Formula & Space group & Case & Functional & Remark & Isotropic ¹¹⁹Sn hyperfine coupling constant A_iso [MHz] & Anisotropic ¹¹⁹Sn hyperfine coupling constant b (A∥ = a + 2b) [MHz] \\
\hline
rutile SnO2 & P42/mnm & fluorine–indium complex (FO–InSn), charge +1, spin 1/2, about Cs symmetry, nucleus: Sn with 6 O at 2.00 to 2.17 Å, 2.17 Å from the atom with the most spin & DD-PBE0 on HSE06 geometries & the isotropic part lacks core polarization & 109 & 4.45 \\